Relaxed structures from a DFT study of the reaction B(C2H5)3(g) + H* → B(C2H5)2* + C2H6(g) (exchange with a surface group; the molecule's C atom bonds to the surface group's H atom, and the rest of the molecule stays on the surface) at a surface Al atom on H-covered AlN(0001); H on three top atoms in four

They can include metastable forms, forms that only their symmetry keeps from distorting, and reference structures, such as a clean host or a free molecule. Many lattices were held, and may come from another functional. Learned potentials proposed many of the starting structures, and made any amorphous part.

A free molecule (1 B, 6 C and 15 H atoms), relaxed in r2SCAN+rVV10:
22
pbc="F F F"
B 0.022 -0.049 -0.229
C -0.296 -0.221 -1.758
C -0.593 1.186 -2.317
H -0.852 1.148 -3.378
H -1.429 1.657 -1.791
H 0.273 1.845 -2.213
H 0.539 -0.655 -2.322
H -1.175 -0.856 -1.93
C 1.521 0.079 0.221
C 1.822 0.529 1.649
H 2.892 0.514 1.87
H 1.464 1.548 1.827
H 1.328 -0.115 2.382
H 1.951 -0.923 0.046
H 2.06 0.705 -0.505
C -1.159 -0.056 0.805
C -1.292 -1.512 1.309
H -2.11 -1.61 2.026
H -1.492 -2.203 0.484
H -0.377 -1.85 1.805
H -0.986 0.597 1.667
H -2.112 0.241 0.35

A slab (48 Al, 4 B, 6 C, 9 F, 33 H and 48 N atoms), relaxed in r2SCAN+rVV10 with the first 45 atoms held:
148
Lattice="10.7519 0 0 -5.3759 9.3114 0 0 0 27.5" pbc="T T F"
F 3.006 1.156 6
F 8.248 2.026 6
F -0.502 3.026 6
F -2.37 4.259 6
F 2.872 5.129 6
F 4.874 6.13 6
F 3.006 7.363 6
F -2.504 8.233 6
F -0.502 9.234 6
B 3.584 0 6.457
B -1.792 3.104 6.457
B 3.584 6.208 6.457
H 8.96 0 6.987
H 0.896 1.552 6.987
H 6.272 1.552 6.987
H 3.584 3.104 6.987
H 0.896 4.656 6.987
H 6.272 4.656 6.987
H -1.792 6.208 6.987
H -4.48 7.76 6.987
H 0.896 7.76 6.987
N 3.584 0 7.997
N 8.96 0 7.997
N 0.896 1.552 7.997
N 6.272 1.552 7.997
N -1.792 3.104 7.997
N 3.584 3.104 7.997
N 0.896 4.656 7.997
N 6.272 4.656 7.997
N -1.792 6.208 7.997
N 3.584 6.208 7.997
N -4.48 7.76 7.997
N 0.896 7.76 7.997
Al 1.792 0 8.585
Al 7.168 0 8.585
Al -0.896 1.552 8.585
Al 4.48 1.552 8.585
Al 1.792 3.104 8.585
Al 7.168 3.104 8.585
Al -0.896 4.656 8.585
Al 4.48 4.656 8.585
Al -3.584 6.208 8.585
Al 1.792 6.208 8.585
Al -0.896 7.76 8.585
Al 4.48 7.76 8.585
N 1.786 0.001 10.468
N -0.891 1.548 10.473
N 4.481 1.558 10.468
N 1.794 3.103 10.461
N 7.161 3.104 10.472
N -0.892 4.664 10.475
N 4.479 4.651 10.475
N -3.582 6.21 10.46
N 1.787 6.208 10.476
N -0.894 7.755 10.465
N 4.484 7.761 10.473
N 1.789 9.309 10.46
Al 0.902 1.55 11.094
Al 6.267 1.55 11.088
Al -1.792 3.106 11.077
Al 3.585 3.1 11.096
Al 0.9 4.653 11.091
Al 6.27 4.661 11.084
Al -1.79 6.216 11.094
Al 3.583 6.208 11.089
Al -4.476 7.764 11.092
Al 0.887 7.758 11.094
Al -1.792 9.31 11.081
Al 3.583 9.309 11.081
N 3.58 9.307 12.948
N 3.585 0 12.968
N 6.268 1.546 12.959
N 0.906 1.554 12.971
N -1.793 3.108 12.981
N 3.584 3.097 12.974
N 0.904 4.647 12.967
N 6.268 4.666 12.955
N -1.792 6.221 12.969
N 3.581 6.208 13.004
N -4.473 7.764 12.964
N 0.88 7.759 12.968
Al 9.865 1.528 13.548
Al 7.138 3.108 13.547
Al 4.482 1.543 13.594
Al 1.799 3.099 13.624
Al 4.492 4.632 13.575
Al -0.883 4.684 13.558
Al -3.584 6.213 13.608
Al 1.758 6.212 13.578
Al -0.904 7.768 13.622
Al 4.499 7.786 13.57
Al -3.577 9.31 13.6
Al 1.791 9.305 13.592
N 9.838 1.542 15.43
N 7.155 3.121 15.429
N -0.887 4.663 15.445
N 1.796 9.296 15.438
N 1.795 0.002 15.473
N 4.492 1.545 15.471
N 1.812 3.094 15.504
N 4.479 4.646 15.48
N 1.774 6.205 15.472
N 7.164 6.207 15.459
N -0.913 7.775 15.515
N 4.487 7.77 15.462
Al 8.954 3.108 15.71
Al 3.579 6.216 15.738
Al 3.576 0.022 16.054
Al 0.867 1.546 16.127
Al 6.308 1.537 16.106
Al 3.605 3.08 16.123
Al 8.932 0 16.156
Al 0.893 4.64 16.164
Al 6.29 4.675 16.161
Al -1.813 6.203 16.157
Al -4.466 7.75 16.154
Al 0.897 7.782 16.167
H 2.614 0.576 17.749
H 0.718 1.48 17.693
H 6.438 1.558 17.667
H 0.833 4.647 17.738
H 6.261 4.639 17.741
H -1.814 6.11 17.735
H -4.456 7.752 17.737
H 3.576 9.302 17.735
H 4.493 0.349 17.848
H 3.842 2.979 17.754
H 0.916 7.787 17.752
C 3.535 0.583 18.379
H 2.979 4.849 18.911
B 3.723 2.093 19.017
H 1.552 2.739 19.019
H -2.179 7.829 19.061
H 5.847 1.554 19.523
C -2.033 8.831 19.466
C 2.458 2.858 19.617
H 5.54 3.261 19.628
C 5.09 2.281 19.832
C 2.715 4.348 19.854
H -1.154 8.812 20.113
H -2.906 9.084 20.073
H 1.834 4.865 20.244
H 3.546 4.521 20.542
H 2.228 2.384 20.584
C 4.893 2.145 21.354
H 4.425 1.193 21.623
H 4.261 2.936 21.765
H 5.854 2.191 21.873

A slab (48 Al, 4 B, 6 C, 9 F, 33 H and 48 N atoms), relaxed in r2SCAN+rVV10 with the first 45 atoms held:
148
Lattice="10.7519 0 0 -5.3759 9.3114 0 0 0 27.5" pbc="T T F"
F 3.006 1.156 6
F 8.248 2.026 6
F -0.502 3.026 6
F -2.37 4.259 6
F 2.872 5.129 6
F 4.874 6.13 6
F 3.006 7.363 6
F -2.504 8.233 6
F -0.502 9.234 6
B 3.584 0 6.457
B -1.792 3.104 6.457
B 3.584 6.208 6.457
H 8.96 0 6.987
H 0.896 1.552 6.987
H 6.272 1.552 6.987
H 3.584 3.104 6.987
H 0.896 4.656 6.987
H 6.272 4.656 6.987
H -1.792 6.208 6.987
H -4.48 7.76 6.987
H 0.896 7.76 6.987
N 3.584 0 7.997
N 8.96 0 7.997
N 0.896 1.552 7.997
N 6.272 1.552 7.997
N -1.792 3.104 7.997
N 3.584 3.104 7.997
N 0.896 4.656 7.997
N 6.272 4.656 7.997
N -1.792 6.208 7.997
N 3.584 6.208 7.997
N -4.48 7.76 7.997
N 0.896 7.76 7.997
Al 1.792 0 8.585
Al 7.168 0 8.585
Al -0.896 1.552 8.585
Al 4.48 1.552 8.585
Al 1.792 3.104 8.585
Al 7.168 3.104 8.585
Al -0.896 4.656 8.585
Al 4.48 4.656 8.585
Al -3.584 6.208 8.585
Al 1.792 6.208 8.585
Al -0.896 7.76 8.585
Al 4.48 7.76 8.585
N 1.784 -0.001 10.466
N -0.894 1.548 10.474
N 4.483 1.557 10.467
N 1.791 3.104 10.459
N 7.164 3.107 10.473
N -0.894 4.663 10.474
N 4.481 4.654 10.472
N -3.584 6.21 10.463
N 1.789 6.21 10.476
N -0.892 7.753 10.466
N 4.483 7.761 10.476
N 1.792 9.309 10.458
Al 0.9 1.549 11.089
Al 6.272 1.55 11.082
Al -1.79 3.106 11.084
Al 3.585 3.104 11.087
Al 0.897 4.657 11.088
Al 6.268 4.66 11.09
Al -1.792 6.214 11.094
Al 3.585 6.206 11.095
Al -4.479 7.763 11.096
Al 0.891 7.76 11.094
Al -1.794 9.308 11.075
Al 3.583 9.308 11.088
N 6.279 1.547 12.948
N 0.903 1.551 12.962
N -1.788 3.108 12.994
N 3.582 3.1 12.955
N 0.899 4.658 12.96
N 6.265 4.663 12.965
N -1.796 6.218 12.97
N 3.585 6.203 13.013
N -4.476 7.764 12.972
N 0.887 7.765 12.971
N -1.797 9.306 12.959
N 3.581 9.306 12.961
Al 1.793 0.004 13.597
Al 7.167 0 13.605
Al -0.879 1.526 13.559
Al 4.485 1.548 13.555
Al 1.796 3.104 13.602
Al 7.139 3.105 13.552
Al 4.487 4.619 13.597
Al -0.881 4.689 13.567
Al -3.586 6.211 13.614
Al 1.762 6.213 13.58
Al -0.901 7.765 13.606
Al 4.496 7.781 13.585
N 4.506 1.539 15.405
N 9.855 1.541 15.45
N 7.162 3.115 15.439
N 1.795 0.014 15.481
N 7.173 0.002 15.461
N 1.788 3.112 15.453
N 4.471 4.623 15.507
N -0.891 4.674 15.462
N 1.776 6.213 15.476
N 7.16 6.208 15.471
N -0.908 7.77 15.495
N 4.484 7.764 15.483
Al -1.791 3.108 15.707
Al 3.58 6.199 15.758
Al 3.592 0.031 15.972
Al 0.895 1.58 16.137
Al 6.28 1.552 16.103
Al 8.938 0.005 16.166
Al 3.565 3.03 16.189
Al 0.903 4.638 16.154
Al 6.284 4.666 16.163
Al -1.814 6.216 16.166
Al -4.464 7.756 16.159
Al 0.895 7.784 16.16
H 8.958 0.029 17.748
H 0.834 1.61 17.725
H 6.252 1.641 17.692
H 0.894 4.634 17.738
H 6.311 4.623 17.744
H -4.441 7.79 17.748
H 0.898 7.797 17.749
H 4.508 0.323 17.753
H -1.802 6.194 17.752
H 2.656 0.243 17.868
B 3.515 2.27 18.219
C 3.594 0.652 18.31
H 3.122 5.066 18.642
H 4.68 4.764 19.435
C 3.297 3.086 19.521
C 3.605 4.583 19.505
H 2.202 2.944 19.64
H -1.616 8.184 19.567
H 6.235 2.844 19.744
C -1.643 9.271 19.671
H 4.654 0.286 20.159
H 2.888 0.226 20.31
H 3.724 2.614 20.415
H 7.623 3.688 20.417
H 3.23 5.094 20.396
H 7.502 1.931 20.556
C 6.928 2.861 20.59
C 6.195 3.021 21.914
H 5.604 3.94 21.934
H 5.511 2.186 22.097
H 6.892 3.059 22.756

A slab (48 Al, 4 B, 6 C, 9 F, 33 H and 48 N atoms), relaxed in r2SCAN+rVV10 with the first 45 atoms held:
148
Lattice="10.7519 0 0 -5.3759 9.3114 0 0 0 27.5" pbc="T T F"
F 3.006 1.156 6
F 8.248 2.026 6
F -0.502 3.026 6
F -2.37 4.259 6
F 2.872 5.129 6
F 4.874 6.13 6
F 3.006 7.363 6
F -2.504 8.233 6
F -0.502 9.234 6
B 3.584 0 6.457
B -1.792 3.104 6.457
B 3.584 6.208 6.457
H 8.96 0 6.987
H 0.896 1.552 6.987
H 6.272 1.552 6.987
H 3.584 3.104 6.987
H 0.896 4.656 6.987
H 6.272 4.656 6.987
H -1.792 6.208 6.987
H -4.48 7.76 6.987
H 0.896 7.76 6.987
N 3.584 0 7.997
N 8.96 0 7.997
N 0.896 1.552 7.997
N 6.272 1.552 7.997
N -1.792 3.104 7.997
N 3.584 3.104 7.997
N 0.896 4.656 7.997
N 6.272 4.656 7.997
N -1.792 6.208 7.997
N 3.584 6.208 7.997
N -4.48 7.76 7.997
N 0.896 7.76 7.997
Al 1.792 0 8.585
Al 7.168 0 8.585
Al -0.896 1.552 8.585
Al 4.48 1.552 8.585
Al 1.792 3.104 8.585
Al 7.168 3.104 8.585
Al -0.896 4.656 8.585
Al 4.48 4.656 8.585
Al -3.584 6.208 8.585
Al 1.792 6.208 8.585
Al -0.896 7.76 8.585
Al 4.48 7.76 8.585
N 1.788 0.001 10.468
N -0.891 1.549 10.472
N 4.481 1.558 10.468
N 1.794 3.103 10.461
N 7.161 3.104 10.473
N -0.892 4.664 10.474
N 4.48 4.651 10.474
N -3.582 6.209 10.46
N 1.787 6.209 10.475
N -0.894 7.756 10.466
N 4.485 7.761 10.472
N 1.789 9.31 10.459
Al 3.586 0 11.084
Al 0.902 1.549 11.093
Al 6.266 1.55 11.089
Al -1.791 3.107 11.078
Al 3.585 3.1 11.096
Al 0.899 4.654 11.089
Al 6.271 4.66 11.085
Al -1.79 6.216 11.096
Al 3.584 6.208 11.089
Al -4.475 7.764 11.092
Al 0.887 7.758 11.094
Al 3.583 9.309 11.079
N 3.581 9.306 12.945
N 3.588 0.003 12.974
N 6.267 1.547 12.962
N 0.905 1.55 12.969
N -1.791 3.11 12.982
N 3.584 3.096 12.975
N 0.903 4.648 12.964
N 6.268 4.666 12.956
N -1.791 6.222 12.972
N 3.583 6.208 13.004
N -4.47 7.764 12.964
N 0.88 7.758 12.967
Al 9.864 1.527 13.548
Al 7.14 3.108 13.548
Al 4.483 1.548 13.605
Al 1.795 3.099 13.617
Al 4.492 4.631 13.576
Al -0.882 4.685 13.564
Al -3.582 6.213 13.61
Al 1.758 6.211 13.575
Al -0.903 7.77 13.626
Al 4.501 7.787 13.568
Al -3.575 9.31 13.603
Al 1.793 9.303 13.589
N 9.837 1.54 15.429
N 7.158 3.12 15.43
N 1.799 9.292 15.433
N 1.801 0.001 15.477
N 4.494 1.56 15.493
N 1.8 3.094 15.488
N 4.477 4.646 15.482
N -0.884 4.664 15.453
N 1.775 6.205 15.468
N 7.166 6.206 15.462
N -0.911 7.779 15.523
N 4.492 7.771 15.458
Al 8.956 3.107 15.715
Al 3.58 6.219 15.732
Al 3.581 0.029 16.067
Al 0.869 1.546 16.12
Al 6.319 1.533 16.106
Al 3.581 3.093 16.131
Al 0.9 4.639 16.167
Al 6.289 4.673 16.16
Al -1.811 6.205 16.163
Al -4.463 7.75 16.157
Al 0.902 7.78 16.168
Al 3.558 9.309 16.158
H 2.686 0.62 17.738
H 0.726 1.477 17.685
H 6.497 1.502 17.664
H 0.889 4.644 17.746
H 6.259 4.619 17.738
H -1.806 6.107 17.741
H -4.458 7.746 17.74
H 3.593 9.29 17.736
H 3.642 3.052 17.78
H 0.933 7.771 17.753
H 4.56 0.407 17.904
C 3.586 0.616 18.405
B 3.659 2.145 19.05
H 1.435 2.529 19.137
H -2.027 7.835 19.05
H 5.916 2.343 19.208
H 2.643 4.801 19.446
C -2.045 8.846 19.461
C 5.012 2.622 19.751
C 2.326 2.667 19.754
H 5.016 3.718 19.781
H -3.021 9.006 19.923
H -1.283 8.907 20.239
C 2.383 4.11 20.257
H 2.166 2.001 20.619
H 1.42 4.439 20.657
H 3.132 4.242 21.042
H 5.338 1.033 21.229
C 5.139 2.107 21.197
H 5.969 2.599 21.712
H 4.235 2.289 21.784

A slab (48 Al, 4 B, 6 C, 9 F, 33 H and 48 N atoms), relaxed in r2SCAN+rVV10 with the first 45 atoms held:
148
Lattice="10.7519 0 0 -5.3759 9.3114 0 0 0 27.5" pbc="T T F"
F 3.006 1.156 6
F 8.248 2.026 6
F -0.502 3.026 6
F -2.37 4.259 6
F 2.872 5.129 6
F 4.874 6.13 6
F 3.006 7.363 6
F -2.504 8.233 6
F -0.502 9.234 6
B 3.584 0 6.457
B -1.792 3.104 6.457
B 3.584 6.208 6.457
H 8.96 0 6.987
H 0.896 1.552 6.987
H 6.272 1.552 6.987
H 3.584 3.104 6.987
H 0.896 4.656 6.987
H 6.272 4.656 6.987
H -1.792 6.208 6.987
H -4.48 7.76 6.987
H 0.896 7.76 6.987
N 3.584 0 7.997
N 8.96 0 7.997
N 0.896 1.552 7.997
N 6.272 1.552 7.997
N -1.792 3.104 7.997
N 3.584 3.104 7.997
N 0.896 4.656 7.997
N 6.272 4.656 7.997
N -1.792 6.208 7.997
N 3.584 6.208 7.997
N -4.48 7.76 7.997
N 0.896 7.76 7.997
Al 1.792 0 8.585
Al 7.168 0 8.585
Al -0.896 1.552 8.585
Al 4.48 1.552 8.585
Al 1.792 3.104 8.585
Al 7.168 3.104 8.585
Al -0.896 4.656 8.585
Al 4.48 4.656 8.585
Al -3.584 6.208 8.585
Al 1.792 6.208 8.585
Al -0.896 7.76 8.585
Al 4.48 7.76 8.585
N 1.787 0.001 10.468
N -0.891 1.548 10.473
N 4.481 1.559 10.468
N 1.794 3.103 10.461
N 7.161 3.105 10.473
N -0.892 4.665 10.474
N 4.48 4.651 10.474
N -3.582 6.209 10.46
N 1.788 6.209 10.476
N -0.894 7.756 10.466
N 4.485 7.761 10.472
N 1.789 9.31 10.459
Al 3.586 0 11.083
Al 0.902 1.549 11.094
Al 6.266 1.55 11.088
Al -1.791 3.107 11.077
Al 3.585 3.1 11.097
Al 0.899 4.653 11.09
Al 6.27 4.66 11.086
Al -1.789 6.216 11.096
Al 3.585 6.207 11.09
Al -4.475 7.764 11.092
Al 0.887 7.759 11.094
Al 3.583 9.309 11.08
N 3.579 9.306 12.946
N 3.588 0.001 12.972
N 6.266 1.547 12.96
N 0.906 1.55 12.97
N -1.791 3.11 12.981
N 3.582 3.098 12.976
N 0.904 4.648 12.965
N 6.267 4.665 12.958
N -1.791 6.221 12.972
N 3.585 6.208 13.006
N -4.471 7.765 12.965
N 0.881 7.761 12.967
Al 9.864 1.527 13.545
Al 7.139 3.107 13.547
Al 4.481 1.547 13.601
Al 1.794 3.099 13.623
Al 4.492 4.629 13.581
Al -0.881 4.685 13.564
Al -3.583 6.212 13.61
Al 1.76 6.213 13.572
Al -0.902 7.769 13.626
Al 4.501 7.788 13.572
Al -3.573 9.31 13.603
Al 1.791 9.306 13.593
N 9.836 1.539 15.423
N 7.159 3.118 15.429
N 1.796 9.3 15.439
N 1.805 0 15.477
N 4.489 1.559 15.482
N 1.796 3.093 15.498
N 4.476 4.644 15.49
N -0.882 4.663 15.453
N 1.778 6.21 15.461
N 7.164 6.204 15.462
N -0.91 7.775 15.522
N 4.492 7.773 15.465
Al 8.958 3.106 15.71
Al 3.58 6.219 15.735
Al 3.584 0.025 16.066
Al 0.866 1.538 16.121
Al 6.31 1.54 16.108
Al 3.58 3.087 16.138
Al 8.934 0.002 16.16
Al 0.903 4.648 16.166
Al 6.292 4.67 16.161
Al -1.812 6.202 16.161
Al -4.461 7.749 16.16
Al 0.903 7.781 16.167
H 0.683 1.418 17.676
H 6.43 1.543 17.677
H 6.281 4.6 17.738
H 0.913 4.698 17.745
H -1.813 6.088 17.737
H -4.443 7.737 17.747
H 0.943 7.775 17.75
H 3.571 9.305 17.739
H 4.536 0.541 17.778
H 3.656 3.007 17.786
H 2.65 0.341 17.854
C 3.607 0.545 18.397
H 1.39 2.794 18.846
H -1.545 7.755 19.008
B 3.52 2.068 19.053
H 5.746 2.241 19.353
C -1.575 8.753 19.448
H 4.721 4.646 19.535
C 2.125 2.595 19.625
C 4.818 2.493 19.874
H -0.63 8.918 19.97
H 1.139 0.715 20.149
H 2.292 3.563 20.111
H -2.383 8.779 20.178
C 4.872 3.942 20.361
C 1.477 1.637 20.634
H 4.81 1.833 20.76
H 5.841 4.179 20.81
H 0.598 2.094 21.099
H 4.105 4.15 21.11
H 2.163 1.357 21.441

A slab (48 Al, 4 B, 6 C, 9 F, 33 H and 48 N atoms), relaxed in r2SCAN+rVV10 with the first 45 atoms held:
148
Lattice="10.7519 0 0 -5.3759 9.3114 0 0 0 27.5" pbc="T T F"
F 3.006 1.156 6
F 8.248 2.026 6
F -0.502 3.026 6
F -2.37 4.259 6
F 2.872 5.129 6
F 4.874 6.13 6
F 3.006 7.363 6
F -2.504 8.233 6
F -0.502 9.234 6
B 3.584 0 6.457
B -1.792 3.104 6.457
B 3.584 6.208 6.457
H 8.96 0 6.987
H 0.896 1.552 6.987
H 6.272 1.552 6.987
H 3.584 3.104 6.987
H 0.896 4.656 6.987
H 6.272 4.656 6.987
H -1.792 6.208 6.987
H -4.48 7.76 6.987
H 0.896 7.76 6.987
N 3.584 0 7.997
N 8.96 0 7.997
N 0.896 1.552 7.997
N 6.272 1.552 7.997
N -1.792 3.104 7.997
N 3.584 3.104 7.997
N 0.896 4.656 7.997
N 6.272 4.656 7.997
N -1.792 6.208 7.997
N 3.584 6.208 7.997
N -4.48 7.76 7.997
N 0.896 7.76 7.997
Al 1.792 0 8.585
Al 7.168 0 8.585
Al -0.896 1.552 8.585
Al 4.48 1.552 8.585
Al 1.792 3.104 8.585
Al 7.168 3.104 8.585
Al -0.896 4.656 8.585
Al 4.48 4.656 8.585
Al -3.584 6.208 8.585
Al 1.792 6.208 8.585
Al -0.896 7.76 8.585
Al 4.48 7.76 8.585
N 1.789 0 10.468
N 7.165 -0.001 10.461
N -0.891 1.547 10.472
N 4.483 1.556 10.468
N 1.794 3.102 10.459
N 7.162 3.102 10.472
N -0.894 4.663 10.474
N 4.48 4.651 10.473
N -3.582 6.21 10.46
N 1.787 6.211 10.473
N -0.893 7.756 10.467
N 4.485 7.763 10.473
Al 3.586 0 11.088
Al 0.901 1.548 11.092
Al 6.266 1.55 11.093
Al -1.791 3.104 11.079
Al 3.587 3.098 11.094
Al 0.9 4.655 11.083
Al 6.272 4.659 11.083
Al -1.79 6.216 11.095
Al 3.584 6.209 11.086
Al -4.475 7.765 11.093
Al 0.888 7.761 11.096
Al 3.582 9.31 11.084
N 3.587 0.001 12.979
N 0.904 1.548 12.966
N 6.265 1.547 12.968
N -1.791 3.103 12.983
N 3.586 3.094 12.968
N 0.905 4.652 12.951
N 6.273 4.664 12.952
N -1.791 6.22 12.97
N 3.583 6.21 12.997
N -4.471 7.767 12.967
N 0.881 7.764 12.973
N 3.578 9.309 12.954
Al 1.8 0.002 13.61
Al 4.48 1.549 13.613
Al 9.87 1.526 13.558
Al 1.795 3.102 13.605
Al 7.14 3.107 13.554
Al 4.493 4.63 13.566
Al -0.877 4.68 13.55
Al -3.585 6.211 13.606
Al 1.761 6.212 13.57
Al -0.903 7.765 13.626
Al 4.499 7.787 13.569
Al 1.79 9.309 13.605
N 9.851 1.538 15.447
N 7.161 3.119 15.441
N -0.874 4.656 15.431
N 1.801 0.006 15.492
N 4.485 1.553 15.501
N 1.794 3.105 15.459
N 4.484 4.649 15.458
N 1.779 6.208 15.463
N 7.163 6.206 15.459
N -0.912 7.762 15.529
N 4.488 7.773 15.461
N 1.793 9.305 15.456
Al -1.789 3.107 15.714
Al 3.584 6.212 15.724
Al 3.585 0.015 16.055
Al 6.302 1.547 16.131
Al 0.891 1.57 16.136
Al 3.567 3.108 16.148
Al -1.812 6.175 16.139
Al 8.938 0 16.163
Al 0.906 4.637 16.157
Al 6.28 4.673 16.158
Al -4.466 7.749 16.154
Al 0.905 7.774 16.168
H 0.832 1.581 17.715
H 6.417 1.573 17.702
H 3.557 3.133 17.739
H 6.23 4.626 17.74
H 0.89 4.658 17.74
H -1.823 5.953 17.702
H -4.463 7.747 17.74
H 3.598 9.299 17.744
H 0.933 7.765 17.754
H 2.734 0.482 17.883
H 4.615 0.262 17.966
C 3.644 0.305 18.503
H -1.855 7.436 18.82
H 5.489 2.655 19.286
C -1.939 8.368 19.376
B 3.675 1.52 19.566
H 6.287 0.299 19.719
H 1.448 1.441 19.802
H -2.929 8.398 19.834
C 5.045 2.066 20.1
H 2.185 3.001 20.098
H -1.188 8.343 20.17
C 2.322 1.92 20.254
C 6.067 1.002 20.528
H 7.015 1.463 20.818
H 4.884 2.771 20.924
H 5.71 0.423 21.385
C 2.336 1.646 21.769
H 2.447 0.579 21.983
H 1.403 1.975 22.234
H 3.157 2.166 22.268

A slab (48 Al, 4 B, 4 C, 9 F, 27 H and 48 N atoms), relaxed in r2SCAN+rVV10 with the first 45 atoms held:
140
Lattice="10.7519 0 0 -5.3759 9.3114 0 0 0 27.5" pbc="T T F"
F 3.006 1.156 6
F 8.248 2.026 6
F -0.502 3.026 6
F -2.37 4.259 6
F 2.872 5.129 6
F 4.874 6.13 6
F 3.006 7.363 6
F -2.504 8.233 6
F -0.502 9.234 6
B 3.584 0 6.457
B -1.792 3.104 6.457
B 3.584 6.208 6.457
H 8.96 0 6.987
H 0.896 1.552 6.987
H 6.272 1.552 6.987
H 3.584 3.104 6.987
H 0.896 4.656 6.987
H 6.272 4.656 6.987
H -1.792 6.208 6.987
H -4.48 7.76 6.987
H 0.896 7.76 6.987
N 3.584 0 7.997
N 8.96 0 7.997
N 0.896 1.552 7.997
N 6.272 1.552 7.997
N -1.792 3.104 7.997
N 3.584 3.104 7.997
N 0.896 4.656 7.997
N 6.272 4.656 7.997
N -1.792 6.208 7.997
N 3.584 6.208 7.997
N -4.48 7.76 7.997
N 0.896 7.76 7.997
Al 1.792 0 8.585
Al 7.168 0 8.585
Al -0.896 1.552 8.585
Al 4.48 1.552 8.585
Al 1.792 3.104 8.585
Al 7.168 3.104 8.585
Al -0.896 4.656 8.585
Al 4.48 4.656 8.585
Al -3.584 6.208 8.585
Al 1.792 6.208 8.585
Al -0.896 7.76 8.585
Al 4.48 7.76 8.585
N -0.894 1.547 10.475
N 4.483 1.557 10.467
N 1.792 3.104 10.459
N 7.164 3.107 10.473
N -0.893 4.663 10.474
N 4.482 4.653 10.472
N -3.584 6.209 10.462
N 1.79 6.209 10.476
N -0.891 7.753 10.466
N 4.483 7.76 10.476
N -3.592 9.31 10.466
N 1.793 9.308 10.458
Al 0.9 1.549 11.089
Al 6.273 1.55 11.082
Al -1.79 3.106 11.083
Al 3.585 3.104 11.087
Al 0.898 4.657 11.088
Al 6.269 4.66 11.09
Al -1.791 6.213 11.093
Al 3.585 6.205 11.095
Al -4.478 7.762 11.095
Al 0.892 7.76 11.095
Al -1.794 9.308 11.074
Al 3.583 9.308 11.088
N 6.279 1.546 12.947
N 0.904 1.551 12.962
N -1.787 3.107 12.994
N 3.583 3.1 12.956
N 0.9 4.657 12.961
N 6.266 4.662 12.966
N -1.796 6.217 12.968
N 3.586 6.201 13.014
N -4.475 7.763 12.971
N 0.889 7.764 12.971
N -1.796 9.305 12.958
N 3.581 9.305 12.961
Al 1.794 0.003 13.595
Al 7.167 0 13.607
Al -0.878 1.525 13.559
Al 4.486 1.547 13.555
Al 1.797 3.104 13.603
Al 7.14 3.104 13.552
Al 4.488 4.617 13.598
Al -0.88 4.688 13.567
Al -3.585 6.211 13.613
Al 1.763 6.212 13.581
Al -0.9 7.764 13.604
Al 4.497 7.78 13.583
N 4.507 1.536 15.405
N 9.855 1.541 15.449
N 7.162 3.113 15.44
N 1.795 0.014 15.48
N 7.173 0.003 15.465
N 1.79 3.111 15.455
N 4.473 4.622 15.511
N -0.89 4.673 15.462
N 1.777 6.213 15.477
N 7.161 6.208 15.469
N -0.906 7.77 15.492
N 4.485 7.764 15.48
Al -1.79 3.107 15.707
Al 3.581 6.199 15.756
Al 3.592 0.029 15.972
Al 0.895 1.58 16.136
Al 6.279 1.552 16.109
Al 8.94 0.004 16.165
Al 3.567 3.026 16.191
Al 0.905 4.637 16.155
Al 6.287 4.666 16.163
Al -1.812 6.217 16.164
Al -4.463 7.755 16.158
Al 0.895 7.784 16.16
H 8.962 0.025 17.747
H 0.831 1.607 17.724
H 6.242 1.653 17.7
H 0.898 4.636 17.74
H 6.323 4.625 17.745
H -1.798 6.206 17.749
H -4.446 7.789 17.746
H 0.896 7.797 17.748
H 4.499 0.293 17.754
H 2.646 0.235 17.855
B 3.524 2.254 18.219
C 3.585 0.634 18.304
H 3.128 5.046 18.654
H 4.697 4.752 19.426
C 3.326 3.067 19.526
C 3.624 4.565 19.509
H -1.66 8.155 19.547
H 2.235 2.917 19.671
C -1.675 9.241 19.661
H 4.619 0.239 20.164
H 2.851 0.2 20.292
H 3.775 2.591 20.408
H 3.258 5.072 20.406
